DFT results

As measured, La2O3 (P-3m1) has an electron affinity of 1.9 eV.
Task: estimate the PBE0@PBE result for the (0001) surface of hexagonal La2O3 in P-3m1 (6.2 Å film).
Answer: electron affinity 1.00 eV

Task: estimate the DFT (r2SCAN) result for a (010)-cut slab of InI (thickness ~12 Å, K replacing the outermost In atoms).
Answer: electron affinity 1.83 eV

Q: What does LAK give for In substituting for Sn (InSn) in KSn2Cl5 in I4/mcm, No. 140 (doped with 25% indium)?
A: The net spin moment of the cell is 1 μB and the largest spin moment on one atom is 0.421 μB.

Q: What does MACE-MPA-0+D3(BJ) (machine-learned potential) give for a nanosheet of Bi3AsSe6 in Cm, No. 8 (2 layers thick)?
A: The cleavage energy is 0.35 J/m2.

Q: What does optB88-vdW give for neutral antisite Sb on the Pd sublattice (SbPd) in pyrite-type PdSb2 (24-atom host supercell)?
A: The density of states within about 0.4 eV of the Fermi level is 0.384 states/eV per atom.

In the lab, bulk SiO2 (quartz, P3121) shows a band gap of 9.0 eV (approximate).
Q: What does HSE06@PBE give for a (110)-oriented surface of SiO2 in I-4, No. 82 (12.5 Å thick film)?
A: The calculated band gap is 5.62 eV.

Q: What does DFT (LDA) give for N substituting for Si (NSi) in MgB2Si2 in Pnnm, No. 58 (doped with 25% nitrogen)?
A: The density of states within about 0.4 eV of the Fermi level is 0.299 states/eV per atom.

In experiments on ZrS2 (P-3m1), the formation enthalpy is -135.3 kcal/mol (298 K).
Q: What does DFT-PBEsol give for ZrS2 in P21/c, No. 14?
A: The formation energy is -1.58 eV/atom.

Q: What does hybrid DFT (HSE06) give for BaPbSn2O6 in Pmm2, No. 25?
A: The calculated band gap is 2.21 eV.

Task: estimate the DFT-PBE result for NbRu2Al in Fm-3m, No. 225.
Answer: density of states within about 0.4 eV of the Fermi level 0.113 states/eV per atom

Task: estimate the PW91 result for a (010)-oriented surface of TaMo4 in Fmmm, No. 69 (4.5 Å thick film).
Answer: work function 4.28 eV

Task: estimate the DFT-PBE result for a nanosheet of GaTe (+2.4% in-plane biaxial strain).
Answer: lattice constant a 4.227 Å and height between the outermost atoms 4.937 Å

Q: What does DFT-PBE give for the (110) surface of WGeSi in I4mm (4.6 Å film)?
A: The surface energy is 1.87 J/m2.

Task: estimate the DFT-PBE result for Ni2CdO4 in I41/a, No. 88.
Answer: net magnetic moment 0.29 μB/atom

Q: What does DFT-PBE give for a (111)-oriented surface of L12-ordered Fe3Pt (8.5 Å thick film) (remark: doubtful)?
A: The spin polarisation near the Fermi level is -68.25 %.

Task: estimate the DFT-PBE result for a neutral N monovacancy (VN) (site 4 of 4) in Ge3N4 in P31c, No. 159 (28-atom host supercell) (remark: doubtful).
Answer: net spin moment of the cell 0.264 μB and largest spin moment on one atom 0.021 μB